Simulation summary

Calculations on the (11-20) surface of lanthanum titanium nickel germanide (LaTiNi2Ge2) (P-3m1, no. 164) (8.2 Å thick) with r2SCAN yield a work function φ of 3.9 eV.
Calculations on cobalt monoboride (CoB) (Cmcm, no. 63) with r2SCAN yield an average DOS within approximately ±0.4 eV of the Fermi level of 0.400 states/eV per atom.